With r2SCAN on HSE06 geometries, we obtain for As_N in α-GaN (charge +1, spin 1/2, about C1 symmetry, nucleus: Ga with 3 N at 1.90 to 1.91 Å and 1 As at 2.36 Å, 2.36 Å from the atom with the most spin) a ⁶⁹Ga nuclear quadrupole coupling eQV_zz/h of 41.8 MHz and a spin density integrated over the atom's Voronoi cell of 0.057 electrons.